Computed values

monoclinic vanadium tungsten antimonide VWSb4 (space group Cm, monoclinic)
functional: AM05
DOS within ~0.2 eV of E_F: 0.566 states/eV per atom

trigonal Hg2 Pb1 Se1 Te2 (space group P3m1, trigonal)
functional: optB86b-vdW
DOS within ~0.2 eV of E_F: 0.334 states/eV per atom

orthorhombic Ti-Ru-Al compound Ti2RuAl5 (space group Cmmm, orthorhombic)
functional: HSE06
DOS within ~0.2 eV of E_F: 0.493 states/eV per atom

trigonal ordered Ba0.5Sr0.5CuAs (space group P-3m1, trigonal), keeping the BaSrPt2As2 lattice
functional: r²SCAN
DOS within ~0.2 eV of E_F: 0.163 states/eV per atom

cubic cobalt gallium germanide Co2GaGe (space group Fm-3m, cubic), ε_biax = +4.5% in the (001) plane, all other strains zero
functional: r²SCAN
DOS within ~0.2 eV of E_F: 0.362 states/eV per atom
mean carrier speed at the Fermi energy: 5.678 10⁵ m/s
spin polarization ratio near the Fermi energy: -0.67 %
maximum local spin moment: 0.902 Bohr magnetons
total energy per atom referenced to zero strain: 54.05 meV per atom
average in-plane stress (σ_xx + σ_yy)/2 (tensile > 0): 14.43 GPa

Mg3HgO4 (space group P4/mmm)
functional: r2SCAN+rVV10
DOS within ~0.2 eV of E_F: 0.042 states/eV per atom

NbW5Ta2 (space group I4/mmm)
functional: HSE06
DOS within ~0.2 eV of E_F: 0.475 states/eV per atom

tetragonal barium zinc silicide BaZnSi3 (space group I-4m2, tetragonal), keeping the BaZnAl3 lattice
functional: WC
DOS within ~0.2 eV of E_F: 0.419 states/eV per atom

rhombohedral yttrium rhodium silicide Y2Rh3Si (space group R-3m, rhombohedral)
functional: r2SCAN+SOC
DOS within ~0.2 eV of E_F: 0.486 states/eV per atom

tetragonal ordered Ta0.5Nb0.5W0.5Mo0.5 (space group I4/mmm, tetragonal), (001) in-plane biaxial strain of -1%
functional: r²SCAN
DOS within ~0.2 eV of E_F: 0.611 states/eV per atom
total energy per atom referenced to zero strain: 4.423 meV per atom
average in-plane stress (σ_xx + σ_yy)/2 (tensile > 0): -4.188 GPa

tetragonal Nb-Zn-Ga compound NbZn2Ga (space group P4/mmm, tetragonal), uniaxially strained by -2.25% along [100], zero transverse strain
functional: r²SCAN
DOS within ~0.2 eV of E_F: 0.194 states/eV per atom
mean carrier speed at the Fermi energy: 8.097 10⁵ m/s
total energy per atom referenced to zero strain: 6.327 meV per atom
axial stress under uniaxial loading (tensile positive): -6.006 GPa

dhcp Cu
functional: LDA+SOC
DOS within ~0.2 eV of E_F: 0.304 states/eV per atom
mean carrier speed at the Fermi energy: 10.33 10⁵ m/s

TiCuB (space group Cmcm), -2.25% biaxial strain in the (001) plane, other dimensions held
functional: r²SCAN
DOS within ~0.2 eV of E_F: 0.318 states/eV per atom
total energy per atom referenced to zero strain: 16.37 meV per atom
average in-plane stress (σ_xx + σ_yy)/2 (tensile > 0): -11.39 GPa

rhombohedral La-Sc compound La4Sc (space group R-3m, rhombohedral), external pressure of 1.5 GPa
functional: r2SCAN+SOC
DOS within ~0.2 eV of E_F: 1.468 states/eV per atom

monoclinic Ba-Mg-In compound Ba2MgIn3 (space group Cm, monoclinic), (001) in-plane biaxial strain of -1.5%
functional: HSE06
DOS within ~0.2 eV of E_F: 0.406 states/eV per atom
total energy per atom referenced to zero strain: 3.504 meV per atom
average in-plane stress (σ_xx + σ_yy)/2 (tensile > 0): -1.147 GPa

trigonal Ca-Ni-Ag-Zn compound CaNi2AgZn2 (space group P-3m1, trigonal)
functional: HSE03
DOS within ~0.2 eV of E_F: 0.436 states/eV per atom